First-principles data

Q: What does PBEsol on r²SCAN+rVV10 geometries give for an M-phase (P21/c) ZrO2 (111) film with 2 layers of metal ions and vacuum on both sides (surface loading of 4 H2O for every 49 Å² of each face) (remark: not checked against measurements)?
A: The energy relative to the bulk monoclinic (P21/c) phase and free H2O at 0 K is -177.5 meV per cation.

Task: estimate the one-shot HSE06 on r²SCAN+rVV10 orbitals and geometries result for a freestanding (100)-oriented tetragonal Hf0.5Zr0.5O2 (P42/nmc) thin film with a thickness of 8 cation layers (hkl relative to a 3.6 Å × 3.6 Å × 5.2 Å cell, alternating Hf and Zr cation planes, each surface covered with 2 H2O per 37 Å² cell) (remark: not checked against measurements).
Answer: energy relative to the bulk monoclinic (P21/c) phase and free H2O at 0 K 163.1 meV per cation and energy of the crystal that it was cut from relative to the bulk monoclinic (P21/c) phase 125.5 meV per cation